{"formula": "Na4Li2GeSbS2", "sg": "I4/mmm, no. 139", "case": "wavelength: 633, thickness: 10", "xc": "r2SCAN meta-GGA", "redness a*": -2, "yellowness b*": 12, "chroma C*": 12, "share of sunlight that a flat surface absorbs [%]": 46, "transmittance of daylight through a film 10 nm thick [%]": 80, "width of the hyperbolic range of photon energy [eV]": 2.56}
{"formula": "Bi7Ga2O11", "sg": "Aem2, no. 39", "case": "wavelength: 555, thickness: 200", "xc": "r2SCAN meta-GGA", "redness a*": 2, "yellowness b*": -6, "chroma C*": 6, "share of sunlight that a flat surface absorbs [%]": 72, "transmittance of daylight through a film 200 nm thick [%]": 6, "width of the hyperbolic range of photon energy [eV]": 0.65}
{"formula": "Cd2B9N9", "sg": "P2/m", "case": "wavelength: 633, thickness: 10", "xc": "r2SCAN meta-GGA", "redness a*": -15, "yellowness b*": 66, "chroma C*": 67, "share of sunlight that a flat surface absorbs [%]": 44, "transmittance of daylight through a film 10 nm thick [%]": 80, "width of the hyperbolic range of photon energy [eV]": 1.84}
{"formula": "LiCuSi", "sg": "Pnma, no. 62", "case": "wavelength: 532, thickness: 10", "xc": "DFT (PBEsol)", "redness a*": -1, "yellowness b*": 4, "chroma C*": 4, "share of sunlight that a flat surface absorbs [%]": 31, "transmittance of daylight through a film 10 nm thick [%]": 26, "width of the hyperbolic range of photon energy [eV]": 0.00}